Calculations on an As(Ge) center (next to 3 Ge and 1 Si) in ordered Si0.5Ge0.5 in Cmc21 (site fraction 1/18) with PET-MAD-S 1.6 (machine-learned potential) yield a substitution energy of 0.04 eV.

Calculations on a P(Se) center (site 4 of 6) in Cu3GaAl2Se6 in C2 (site fraction 1/12) with r²SCAN yield a substitution energy of 1.09 eV.

With GGA-PBEsol, we obtain for a P(Ge) center in thortveitite-type scandium pyrogermanate (site fraction 1/6) a substitution energy of -0.14 eV.

Calculations on a Se(Zn) center in tetragonal ZnV2O4 (site fraction 1/4) with r²SCAN (remark: not the ground state) yield a substitution energy of 4.92 eV.

Calculations on W substituting for Fe in L12 FePd3 in Pm-3m (1 in 8) with r2SCAN+rVV10 (remark: doubtful: it includes the strain energy of another functional's geometry) yield a substitution energy of 0.46 eV.

With r2SCAN+D3(BJ), we obtain for P substituting for S (site 2 of 2) in Ga3Se2S in P3m1 (1 in 6) a substitution energy of 1.83 eV.

With r²SCAN, we obtain for Gd substituting for W in NiWO4 in P2/c (1 in 4) (remark: not the ground state; doubtful: it includes the strain energy of another functional's geometry) a substitution energy of 1.64 eV.

Calculations on an Au(Zn) center in Mg4NiZn in Fmmm (site fraction 1/4) with PET-OMAD-S (machine-learned potential) yield a substitution energy of -1.20 eV.